compound  space group  case  functional  remark  result
monoclinic ordered Cd0.25Zn0.75S0.5Te0.5  Cm  -  PBE0  -  calculated max. energy gap near E_F 1.590 eV; calculated ε(lowest unoccupied) − ε(highest occupied) 1.590 eV
monoclinic La2Cl5At  Pm  neutral chlorine-site vacancy (site 5 of 5), supercell of 32 atoms  DFT (LDA)  -  total magnetic moment per cell 1 Bohr magnetons; largest local spin magnetic moment μ_spin 0.371 Bohr magnetons
monoclinic KSnH(010) surface  P2_1/m  d_slab = 6.9 Å  sX-LDA  doubtful: it includes the strain energy of another functional's geometry  surface energy γ 0.32 J/m²
orthorhombic Sr2ZnSb2(100) surface  Cmc2_1  d_slab = 9.2 Å  TASK  -  valence band maximum below the vacuum level 3.54 eV
ZrHf2S  Cmcm  -  PET-OMat-S (machine-learned potential)  -  bulk modulus B_0 119 GPa
tetragonal ordered ZrIn0.5Al0.5(100) surface  I4/mmm  d_slab = 8.6 Å  optPBE-vdW  -  vacuum work function 3.97 eV
CsBeF3  P212121  (001) surface, 19.4 Å film  DFT-HSE06  -  valence band maximum below the vacuum level 8.70 eV
monoclinic InGa4BP6  Cm  -  DFT-r2SCAN  -  volume per atom 19.6 A^3/atom
tetragonal Y4Ag  I4/mmm  neutral interstitial silver, Ag-rich case, periodic cell with 25 atoms  WC  doubtful: it includes the strain energy of another functional's geometry  defect formation enthalpy ΔH_f 0.16 eV
Pt7Ni2  -  slab model of the (11-20) surface, around 7 Å thick, {211} surface in the parent cubic setting  SCAN+rVV10  -  near-Fermi-level density of states (DOS, window half-width ≈ 0.2 eV) 0.919 states/eV per atom; near-E_F spin polarization -19.07 %; largest local spin magnetic moment μ_spin 1.319 Bohr magnetons
Ir2CuZn5  I4/mmm  neutral Zn vacancy (next to 4 Ir and 8 Zn), 32-atom cell, from the pure elements  MACE-MPA-0 (machine-learned potential)  -  defect formation enthalpy ΔH_f 0.71 eV
monoclinic Ir2Ni8Zn(001) surface  C2/m  d_slab = 10.9 Å  BEEF-vdW  -  magnetic moment 0.54 Bohr magnetons per atom
SrAl2Te4  I422  neutral Sr vacancy, 28-atom cell  DFT-HSE06  -  calculated max. energy gap near E_F 2.104 eV; calculated ε(lowest unoccupied) − ε(highest occupied) 0.000 eV
monoclinic ordered AgAlS1.5Te0.5  C2  selenium at the sulfur position (site 2 of 2), doped with 5.56% selenium  DD-r2SCANH  doubtful: differences from other cells or methods may come from unequal k-meshes, smearings or other settings  calculated max. energy gap near E_F 3.099 eV; calculated ε(lowest unoccupied) − ε(highest occupied) 3.099 eV
Hf3PdNiAuAl3  P3  neutral Pd-on-Hf antisite, 27-atom cell  DFT-r2SCAN  -  average outward breathing displacement of the defect's nearest neighbours -0.024 Å; maximum host-atom displacement 0.249 Å
orthorhombic MoVS3Se  Pmm2  phosphorus at the sulfur position (site 2 of 3), substituted fraction x = 1/12  DFT-r2SCAN  doubtful: it includes the strain energy of another functional's geometry  substitution energy 1.68 eV
monoclinic Cd3Hg3S2Te4  Pm  -  DFT-HSE06  -  calculated max. energy gap near E_F 0.246 eV; calculated ε(lowest unoccupied) − ε(highest occupied) 0.246 eV
cubic Ag4TeO4S  P2_13  -  DFT-HSE06  doubtful: it includes the strain energy of another functional's geometry  ΔE_f -0.73 eV/atom
Ti2FeIn  -  slab model of the (110) surface, slab thickness of about 8 Å, surface indexed in the ordered cell  SCAN+rVV10  -  near-Fermi-level density of states (DOS, window half-width ≈ 0.2 eV) 0.860 states/eV per atom
hexagonal americium(III) chloride (AmCl3)  P6_3/m  (0001) facet, d_slab = 4.1 Å  DFT-r2SCAN  doubtful: it includes the strain energy of another functional's geometry  surface energy γ 0.04 J/m²
orthorhombic CaNi2O5(100) surface  Pmmn  d_slab = 8.9 Å  PET-OMat-S (machine-learned potential)  -  surface energy γ 0.74 J/m²
tetragonal ordered Cd0.2Zn0.8S0.8Se0.2  I-4m2  -  Stillinger-Weber (force field)  -  modulus of rigidity (Hill average) 31.47 GPa; isotropic Young's modulus in the Voigt–Reuss–Hill (VRH) scheme 83.22 GPa; stiffness matrix element C11 126.6 GPa; stiffness matrix element C12 47.96 GPa; stiffness matrix element C13 60.00 GPa; stiffness matrix element C33 113.1 GPa
orthorhombic Y2ZrCo2(100) surface  Immm  d_slab = 5.6 Å  DFT-r2SCAN  -  vacuum work function 3.31 eV
tetragonal FeRh2Pt  P4/mmm  neutral rhodium-site vacancy, supercell of 32 atoms  DFT-r2SCAN  -  near-Fermi-level density of states (DOS, window half-width ≈ 0.4 eV) 0.789 states/eV per atom; near-E_F spin polarization 1.49 %; largest local spin magnetic moment μ_spin 3.466 Bohr magnetons